We ran DFT (LDA) on Cd3Hg2O6Zn (space group C2/m, monoclinic) (remark: doubtful: it includes the strain energy of another functional's geometry) and found that its enthalpy of mixing ΔH_mix from the R-3m end members CdHgO2 and CdZnO2 is 54.01 meV per atom.